crystal & symmetry & theory & formation energy [eV atom⁻¹] & measured \\
\hline
Li2Rh2C & P4/mmm, No. 123 & DFT-r2SCAN & -0.2 & - \\
Pr2Cu2Sn3 & Cmcm & r2SCAN+rVV10 & -0.6 & - \\
SrSn2O3 & Pcca, No. 54 & optB86b-vdW & -2.0 & - \\
Sr7CaMn4Ge8O4S24 & Cm, No. 8 & DFT-r2SCAN & -1.5 & - \\
LaCuAl3 & I4mm, No. 107 & DFT-r2SCAN & -0.5 & - \\
2H-aluminium nitride & - & r2SCANh & -1.7 & formation enthalpy = -318 kJ/mol, or -1.648 eV/atom (hexagonal, 298 K) \\
RbNdTe4 & P4/nbm, No. 125 & HSE06+D3 & -1.1 & - \\
Y35BiMo6O72 & P1, No. 1 & DFT-r2SCAN & -3.5 & - \\
InGaO3 II & - & DFT-r2SCAN & -2.0 & - \\
Na6LiBa2 & P-3m1, No. 164 & r2SCAN+rVV10 & 0.0 & - \\
α-caustic soda & - & DFT-r2SCAN & -1.4 & formation enthalpy = -425 kJ/mol, or -1.47 eV/atom (rhombic, 298 K) \\
Cr (elemental chromium) & Pm-3n, No. 223 & DFT-r2SCAN & 0.4 & - \\
Ga4Sb3As & I-42m, No. 121 & DFT-r2SCAN & -0.3 & - \\
Cr8HfMo7F48 & R-3, No. 148 & r2SCAN+U & -3.0 & - \\
BaSr26O27 & Fm-3m, No. 225 & r2SCAN0 & -2.9 & - \\
Cu10Hg3Zn2Sn5S20 & C2, No. 5 & DFT-HSE06 & -0.5 & - \\